DFT results

compound  symmetry  theory  remark  result
rhombohedral In2ScTlBr6  R-3  r²SCAN+rVV10  -  n-type DOS effective mass 1.1 m₀; N_C (300 K) 3e+19 cm⁻³; energy separation to the next conduction band 0.18 eV; m_h 3.9 m₀; m_dh* 7.1 m₀; effective DOS N_v (T = 300 K) 4.7e+20 cm⁻³
tetragonal calcium carbide (CaC2)  I4/mmm  r2SCAN  -  n-type DOS effective mass 0.86 m₀; N_C (300 K) 2e+19 cm⁻³; energy separation to the next conduction band 4.52 eV; m_h 2.8 m₀; m_dh* 3.9 m₀; effective DOS N_v (T = 300 K) 1.9e+20 cm⁻³
orthorhombic NaW2O9As  P212121  r2SCAN  -  n-type DOS effective mass 2.4 m₀; N_C (300 K) 9.2e+19 cm⁻³; energy separation to the next conduction band 0.00 eV; m_h 4.9 m₀; m_dh* 5.4 m₀; effective DOS N_v (T = 300 K) 3.1e+20 cm⁻³
monoclinic NpAgNa2O6  C2/m  r2SCAN  Its Ag is formally divalent, but has no moment here. Opposed spins weren't tried, and may lie lower and have a far wider gap, so this state and its values may be false  n-type DOS effective mass 2.7 m₀; N_C (300 K) 1.1e+20 cm⁻³; energy separation to the next conduction band 0.38 eV; m_h 2.6 m₀; m_dh* 4.9 m₀; effective DOS N_v (T = 300 K) 2.7e+20 cm⁻³
rhombohedral Eu6TeO12  R-3  r2SCAN  -  n-type DOS effective mass 6.8 m₀; N_C (300 K) 4.4e+20 cm⁻³; spacing of the two lowest conduction bands in the spin channel of the CBM 0.01 eV; energy offset to the CBM of the other spin channel 2.51 eV; m_h 6.4 m₀; m_dh* 6.0 m₀
monoclinic AcSiS3  P21/c  r²SCAN+rVV10  -  n-type DOS effective mass 5.4 m₀; N_C (300 K) 3.2e+20 cm⁻³; energy separation to the next conduction band 0.00 eV; m_h 1.6 m₀; m_dh* 1.5 m₀; effective DOS N_v (T = 300 K) 4.8e+19 cm⁻³
hexagonal LiTcO4·3H2O  P63mc  r²SCAN+rVV10  -  n-type DOS effective mass 32 m₀; N_C (300 K) 4.6e+21 cm⁻³; energy separation to the next conduction band 0.00 eV; m_h 6.7 m₀; m_dh* 10 m₀; effective DOS N_v (T = 300 K) 8.5e+20 cm⁻³
triclinic V4Sr7Te12O41  P-1  r2SCAN  -  n-type DOS effective mass 15 m₀; N_C (300 K) 1.5e+21 cm⁻³; energy separation to the next conduction band 0.37 eV; m_h 12 m₀; m_dh* 7.4 m₀; effective DOS N_v (T = 300 K) 5.1e+20 cm⁻³
triclinic MgAgF6  P-1  r2SCAN  -  n-type DOS effective mass 14 m₀; N_C (300 K) 1.3e+21 cm⁻³; spacing of the two lowest conduction bands in the spin channel of the CBM 0.30 eV; m_h 29 m₀; m_dh* 18 m₀; effective DOS N_v (T = 300 K) 1.9e+21 cm⁻³
rhombohedral TaAlBa2S6  R-3m  r2SCAN  -  n-type DOS effective mass 0.45 m₀; N_C (300 K) 7.6e+18 cm⁻³; energy separation to the next conduction band 0.41 eV; m_h 0.68 m₀; m_dh* 0.69 m₀; effective DOS N_v (T = 300 K) 1.4e+19 cm⁻³
C8H12N2S4  P21/c  r²SCAN+rVV10  -  n-type DOS effective mass 4.6 m₀; N_C (300 K) 2.5e+20 cm⁻³; energy separation to the next conduction band 0.00 eV; m_h 6.3 m₀; m_dh* 8.9 m₀; effective DOS N_v (T = 300 K) 6.6e+20 cm⁻³
orthorhombic phosphorus trichloride (PCl3)  Pnma  r²SCAN+rVV10  -  n-type DOS effective mass 4.6 m₀; N_C (300 K) 2.5e+20 cm⁻³; energy separation to the next conduction band 0.00 eV; m_h 2.0 m₀; m_dh* 3.0 m₀; effective DOS N_v (T = 300 K) 1.3e+20 cm⁻³
tetragonal VNbSr2O6  I4/m  r²SCAN+U  -  n-type DOS effective mass 1.6 m₀; N_C (300 K) 5.3e+19 cm⁻³; spacing of the two lowest conduction bands in the spin channel of the CBM 0.64 eV; m_h 6.0 m₀; m_dh* 11 m₀; effective DOS N_v (T = 300 K) 8.9e+20 cm⁻³
orthorhombic ZnSrS2  Pnma  r2SCAN  -  n-type DOS effective mass 0.91 m₀; N_C (300 K) 2.2e+19 cm⁻³; energy separation to the next conduction band 0.13 eV; m_h 2.6 m₀; m_dh* 5.1 m₀; effective DOS N_v (T = 300 K) 2.9e+20 cm⁻³
cubic Zn5Lu2Ba3O11  F-43m  r2SCAN  -  n-type DOS effective mass 0.38 m₀; N_C (300 K) 5.9e+18 cm⁻³; energy separation to the next conduction band 1.79 eV; m_h 2.4 m₀; m_dh* 6.1 m₀; effective DOS N_v (T = 300 K) 3.8e+20 cm⁻³
rhombohedral RhGaF6  R-3  r2SCAN  -  n-type DOS effective mass 6.2 m₀; N_C (300 K) 3.8e+20 cm⁻³; energy separation to the next conduction band 0.43 eV; m_h 9.5 m₀; m_dh* 16 m₀; effective DOS N_v (T = 300 K) 1.6e+21 cm⁻³
triclinic PuRbGe2Cl8  P-1  r²SCAN+rVV10  -  n-type DOS effective mass 12 m₀; N_C (300 K) 1e+21 cm⁻³; spacing of the two lowest conduction bands in the spin channel of the CBM 0.02 eV; energy offset to the CBM of the other spin channel 1.46 eV; m_dh* 19 m₀; effective DOS N_v (T = 300 K) 2.1e+21 cm⁻³
trigonal CdRa3Si2O8  P-3m1  r2SCAN  -  n-type DOS effective mass 0.38 m₀; N_C (300 K) 5.8e+18 cm⁻³; energy separation to the next conduction band 1.69 eV; m_h 3.5 m₀; m_dh* 7.6 m₀; effective DOS N_v (T = 300 K) 5.3e+20 cm⁻³
trigonal Ir2YO6  P-31m  r2SCAN  -  n-type DOS effective mass 6.1 m₀; N_C (300 K) 3.7e+20 cm⁻³; spacing of the two lowest conduction bands in the spin channel of the CBM 0.07 eV; m_h 5.1 m₀; m_dh* 11 m₀; effective DOS N_v (T = 300 K) 9.8e+20 cm⁻³
monoclinic VKCsCl6  Cm  r²SCAN+U+rVV10  -  n-type DOS effective mass 2.8 m₀; N_C (300 K) 1.2e+20 cm⁻³; spacing of the two lowest conduction bands in the spin channel of the CBM 0.06 eV; energy offset to the CBM of the other spin channel 0.85 eV; m_h 3.4 m₀; m_dh* 2.0 m₀
Ba4Cr2TaS9  P321  r2SCAN  -  n-type DOS effective mass 3.7 m₀; N_C (300 K) 1.8e+20 cm⁻³; spacing of the two lowest conduction bands in the spin channel of the CBM 0.00 eV; energy offset to the CBM of the other spin channel 0.04 eV; m_h 1.2 m₀; m_dh* 3.6 m₀
trigonal NpCdTlCl6  P-31c  r²SCAN+rVV10  -  n-type DOS effective mass 18 m₀; N_C (300 K) 1.9e+21 cm⁻³; spacing of the two lowest conduction bands in the spin channel of the CBM 0.00 eV; energy offset to the CBM of the other spin channel 0.34 eV; m_dh* 18 m₀; effective DOS N_v (T = 300 K) 1.9e+21 cm⁻³
triclinic Tb2CuS2O14Te2  P-1  r2SCAN  -  n-type DOS effective mass 19 m₀; N_C (300 K) 2.1e+21 cm⁻³; spacing of the two lowest conduction bands in the spin channel of the CBM 2.10 eV; m_dh* 18 m₀; effective DOS N_v (T = 300 K) 1.9e+21 cm⁻³; ΔE to next VB (same spin) 0.28 eV
rhombohedral TbSm3Li4Te8  R-3m  r²SCAN+rVV10  -  n-type DOS effective mass 0.83 m₀; N_C (300 K) 1.9e+19 cm⁻³; energy separation to the next conduction band 0.01 eV; m_h 0.54 m₀; m_dh* 1.2 m₀; effective DOS N_v (T = 300 K) 3.1e+19 cm⁻³